Task: estimate the r2SCAN ΔSCF on r2SCAN+rVV10 geometries result for a surface O atom (bonded to 2 Al, and to Zr of the adsorbate; accepting an H bond from O; level with the adsorbate-free surface's top heavy atom) beside the adsorbed product of the step O-H* + ZrCl4 → O-ZrCl3* + HCl on hydroxylated α-Al2O3(0001), with 15.3 bridging OH per nm² (coverage 0.73 per nm²) (remark: its lab check passed, but had no case like this; the product may have lower forms).
Answer: O 1s BE (vs. E_vac of the adsorbate-free surface, one-point calibration to experiment) 534.13 eV, O 1s binding energy shift relative to the substrate peak -0.11 eV, ΔBE_initial(O 1s) vs. substrate peak 0.22 eV and final-state component of the O 1s CLS (referenced to the substrate line) -0.33 eV

Q: What does ωB97M-V//ωB97X-D3(BJ) give for the gas-phase dissociative ionization e⁻ + GeMe3(OMe) → GeMe2(OMe) + CH3⁺ + 2 e⁻ (remark: not checked against measurements)?
A: The thermochemical threshold at 0 K is 13.15 eV.

Q: What does PBEsol give for a 6-atom Cu cluster on Ru(0001), with a full layer of H in fcc hollows (putative global minimum, unreacted with the surface) (remark: the same calculation in r2SCAN+rVV10 missed its lab check)?
A: The binding energy per atom relative to isolated adatoms (positive = bound) is 0.50 eV, the detachment energy of one atom to an isolated adatom is 0.66 eV, the ΔE per atom relative to bulk metal is 0.76 eV, the average energy per atom needed to remove all atoms of the cluster from the surface to vacuum as free atoms is 3.32 eV and the energy required to break up into separate 3- and 3-atom clusters on the surface is 0.37 eV.

Task: estimate the ωB97M-V/SMD//B3LYP-D4 with 12 explicit outer waters result for aqueous [Mn(NH2OH)(OH)(H2O)4]⁺ (octahedral, sextet, ligand bound by 1 amine N, protonated at O on N; ligand, in any protonation state: hydroxylamine).
Answer: net intrinsic atomic orbital charge of the outer-sphere water molecules 0.18 e

Task: estimate the ωB97M-V//r2SCAN+rVV10 result for the reaction H(g) + SiH3* → SiH2* + H2(g) (abstraction by a radical) at a surface Si atom at a step's edge on otherwise H-passivated 4H-SiC(000-1) surface with bilayer-high steps (neighbouring Si capped by H, 2.62 nm² simulation cell) (remark: r2SCAN+rVV10 missed its lab check on barriers; no saddle was found).
Answer: overall reaction barrier, maximum energy rise from any state to a subsequent state, including product desorption 0.04 eV

Task: estimate the DD-PBE0 on HSE06 geometries result for Co on Hf's site in monoclinic HfO2 in P21/c (charge -1, spin 2, about C1 symmetry, nucleus: O with 1 Co at 1.92 Å and 2 Hf at 2.04 to 2.12 Å, 1.92 Å from the atom with the most spin).
Answer: ¹⁷O A_iso -19.2 MHz, anisotropic ¹⁷O hyperfine coupling constant b (A∥ = a + 2b) -4.54 MHz, eQV_zz/h at the ¹⁷O nucleus -2.53 MHz and spin-up minus spin-down electron count in the atom's Voronoi cell 0.192 electrons

Q: What does rev-vdW-DF2//r2SCAN+rVV10 give for MoCl5 adsorbed on a full inhibitor layer of butanethiol (bound by BuSH + OH* → C4H9S* + H2O; 4.1 per nm²), less one molecule per cell, on amorphous MoO3 with 4.1 OH per nm² (a model of molybdenum's native oxide) (1.46 nm² cell) (remark: not checked against measurements; one patch of a glass that a learned potential made)?
A: The adsorption energy for molecular (undissociated) adsorption, negative if favorable is -0.79 eV.

Task: estimate the harmonic transition-state theory on optB88-vdW//rev-vdW-DF2 result for the reaction SiCl2N(C(CH3)(NCH3))(CH3)* → SiClN(C(CH3)(NCH3))(CH3)* + Cl* on Si-terminated NiSi2(111) (remark: the same calculation in rev-vdW-DF2 missed its lab check on barriers).
Answer: base-10 logarithm of the forward reaction rate constant in s⁻¹ at 200 °C 8.6, base-10 logarithm of the forward reaction rate constant in s⁻¹ at 300 °C 9.3, base-10 logarithm of the forward reaction rate constant in s⁻¹ at 400 °C 9.8 and log10 k_b (s⁻¹ per site, unit coverages) at 300 °C 7.1

Task: estimate the ωB97X-D3(BJ) result for gaseous MoF5⁺ (singlet, cation of: molybdenum pentafluoride).
Answer: min. Mo-F distance (centre to ligand) 1.755 Å, maximum centre-to-ligand Mo–F distance 1.786 Å, minimum F-Mo-F angle 90 degrees and maximum F-Mo-F angle 180 degrees

Task: estimate the scalar-relativistic MP2 result for a free pair of neutral zirconium and cadmium atoms (lowest electronic state found, head-on collision, vs. center-of-mass energy) (remark: not checked against measurements).
Answer: distance of closest approach r_0 at E = 1000 eV 0.691 Å and distance of closest approach r_0 at E = 3000 eV 0.4878 Å

Task: estimate the binary-encounter-Bethe (BEB) theory on Hartree-Fock orbitals with an ωB97M-V threshold result for gaseous cyclohexene (remark: not checked against measurements).
Answer: peak position of the electron-impact ionization cross section 74 eV

Task: estimate the ωB97M-V//PBE0-D3(BJ) result for the gas-phase reaction ScI → Sc + I (remark: not checked against measurements; spin-contaminated; a ground state's spin is unsure).
Answer: bond dissociation enthalpy (BDE) at 298 K 277.6 kJ mol⁻¹, ΔG_rxn at 298 K and 1 bar 247 kJ mol⁻¹, ΔG_rxn at 500 K and 1 bar 227 kJ mol⁻¹ and ΔG_rxn at 700 K and 1 bar 206 kJ mol⁻¹